DFT results

Calculations on LiGaIr4O8 (F-43m) with MACE-MPA-0 (machine-learned potential) yield a lowest ω$_{opt}$(Γ) (< 0 if imaginary) of 83.99 cm^-1.

Calculations on Al2Mo (Fm-3m) with PET-OMat-S (machine-learned potential) yield a lowest ω$_{opt}$(Γ) (< 0 if imaginary) of 252.1 cm^-1.